Q: What does PBE give for Cd₂AsBr(112̄0) surface (space group P3m1) (8.3 Å thin film)?
A: The ionisation energy is 4.90 eV.

Q: What does PET-OMat-S (machine-learned potential) give for Hf2TiC3 (space group P-3m1)?
A: The volume is 11.8 Å³/atom.

Q: What does r2SCAN give for ZnMg₄S₅ (space group C2/m) (remark: doubtful: it includes the strain energy of another functional's geometry)?
A: The formation enthalpy is -1.47 eV per atom.

Q: What does PBE give for Cd₂KRbCl₆ (space group P4/mmm)?
A: The volume is 29.0 Å³/atom.

Q: What does r2SCAN give for tetragonal HfO₂(100) surface (10.8 Å thin film) (remark: doubtful: it includes the strain energy of another functional's geometry)?
A: The surface energy γ is 1.32 J m⁻².

Task: estimate the LDA result for a neutral W-on-S antisite (next to 1 Mo and 2 W) in Mo₂WTaS₈ (space group Pmm2) (supercell of 24 atoms).
Answer: electronic DOS in a window of about ±0.4 eV centered on the Fermi energy 0.297 states/eV per atom

Task: estimate the PBEsol result for Mo₂VTiO₈ (space group P1̄).
Answer: net spin moment 0.05 μB per atom

Task: estimate the PBEsol result for I substituting for S in Be₃CdSSe₃ (space group R3m) (1-in-4 replacement).
Answer: calculated largest energy gap near the Fermi level 2.466 eV and calculated occupied-unoccupied gap 0.000 eV

Q: What does LDA give for the neutral As vacancy in wurtzite AlAs (space group P6₃mc) (36-atom supercell, Al-rich conditions)?
A: The defect formation enthalpy ΔH_f is 3.03 eV.

Task: estimate the LDA (VWN) result for InAlTl₂Se₄ (space group I4̄2m).
Answer: orientationally averaged effective hole mass (harmonic average) 0.460 m_0

Q: What does SevenNet-0 (machine-learned potential) give for GaHgScO₄ (space group R3m)?
A: The volume is 13.0 Å³/atom.

Q: What does PBEsol give for a (100)-cut slab of SnAlN₂Br (≈7-Å-thick layer, indices in the ordered crystal's lattice basis)?
A: The work function Φ is 5.32 eV.

Task: estimate the BLYP result for a neutral N interstitial in C15 TaV2 (space group Fd-3m) (24-atom cell, Ta-rich) (remark: doubtful: it includes the strain energy of another functional's geometry).
Answer: defect formation enthalpy ΔH_f -1.59 eV

Task: estimate the PBEsol result for Sb3AlGa2P2As4 (space group Cm).
Answer: average bond length from Ga to its 4 closest atoms 2.455 Å and average bond length from Al to its 4 closest atoms 2.446 Å

Q: What does PBE+D3(BJ) give for a two-dimensional (2D) nanosheet of SnCdS₃ (space group R3m) (number of layers: 1) (remark: doubtful)?
A: The work function Φ is 6.61 eV.

Q: What does PBEsol give for NaCl-type ScS(001) surface (12.9 Å thin film)?
A: The work function Φ is 2.91 eV.

Task: estimate the PBE result for monoclinic ZrO₂(001) surface (10.3 Å thin film) (remark: doubtful: it includes the strain energy of another functional's geometry).
Answer: surface energy γ 1.22 J m⁻²
In the lab, ZrO2 (monoclinic, P21/c) shows a mean surface energy of 2.9 J/m² (surface enthalpy, hydrated surface, averaged over facets, calorimetry on nanoparticles).

Q: What does PBE give for Mn substituting for Ni in B2 GaNi (1-in-16 replacement)?
A: The electronic DOS in a window of about ±0.4 eV centered on the Fermi energy is 0.509 states/eV per atom, the degree of spin polarisation around E_F is -1.05 % and the maximum site-projected spin moment is 1.810 μB.

Q: What does r2SCAN+rVV10 give for GaInSSe (space group R3m)?
A: The electron band mass is 0.14 m_0.

Q: What does SevenNet-l3i5 (machine-learned potential) give for InBiO₃(100) surface (space group Pnma) (9.1 Å thin film)?
A: The surface energy γ is 0.66 J m⁻².

Task: estimate the PBE result for CoTiZrSi₂(100) surface (space group I4̄m2) (5.7 Å thin film).
Answer: net spin moment 0.21 μB per atom

Task: estimate the PBE result for GaNi₂HfAs(100) surface (space group I4mm) (3.8 Å thin film).
Answer: work function Φ 3.89 eV

Task: estimate the EAM (force field) result for Al₃Ag(112̄0) surface (space group P6̄m2) (4.3 Å thin film).
Answer: surface energy γ 1.15 J m⁻²

Q: What does r2SCAN give for GaAl₃N₄ (space group Pm3̄m)?
A: The volume is 8.6 Å³/atom.

Task: estimate the PBE result for tetragonal WO₃(100) surface (space group P4/ncc) (8.0 Å thin film).
Answer: nearest-neighbor distance averaged over all atoms 1.790 Å, film thickness measured between the outermost atomic centers 8.044 Å and separation of the closest pair of atoms 1.721 Å

Q: What does PBE give for Si₃GeN₄O₂ (space group P1)?
A: The Voigt–Reuss–Hill shear modulus is 84.07 GPa, the aggregate Young's modulus Y (VRH) is 203.4 GPa, the ΔE_mix vs. Cmc21 Si₂N₂O and Cmc21 Ge₂N₂O is 2.641 meV atom⁻¹, the isotropic Poisson ratio (VRH) is 0.210, the v_L (polycrystal) is 8.436 km s⁻¹ and the transverse elastic wave velocity in the polycrystal is 5.113 km s⁻¹.

Task: estimate the r2SCAN+rVV10 result for TlAuSe₂(100) surface (space group I4̄m2) (3.7 Å thin film).
Answer: calculated energy band gap 0.00 eV

Task: estimate the LDA result for the (110) surface of zinc-blende BP (space group F-43m) (9.5 Å film).
Answer: nearest-neighbor distance averaged over all atoms 1.909 Å, film thickness measured between the outermost atomic centers 8.191 Å and separation of the closest pair of atoms 1.872 Å

Q: What does LDA give for 1T-TiSe₂ (space group P3̄m1)?
A: The electronic DOS in a window of about ±0.2 eV centered on the Fermi energy is 0.311 states/eV per atom and the mean Fermi velocity ⟨v_F⟩ is 4.427 10⁵ m/s.

Task: estimate the PBE result for SnGe₂SeTe₂ (space group P3m1).
Answer: calculated energy band gap 0.19 eV

Q: What does PBEsol give for a neutral interstitial B atom in hcp Pd (space group P6₃/mmc) (supercell of 36 atoms) (remark: doubtful)?
A: The electronic DOS in a window of about ±0.4 eV centered on the Fermi energy is 1.517 states/eV per atom.

Task: estimate the TPSS result for Br substituting for Se (site 1 of 4) in a sheet of Sb3GaSe4Te2 (1 in 8) (remark: doubtful).
Answer: work function Φ 4.23 eV